Computed values

* B4 Co2 Ta1 [Immm]: PBEsol mean density of states in a window of roughly ±0.2 eV centred on EF 0.273 states/eV per atom, Hill shear modulus 207.7 GPa, E_Hill 511.3 GPa, Poisson's ratio (Voigt–Reuss–Hill average) 0.231, longitudinal acoustic velocity (polycrystalline average) 7.782 km/s, polycrystalline shear wave velocity 4.604 km/s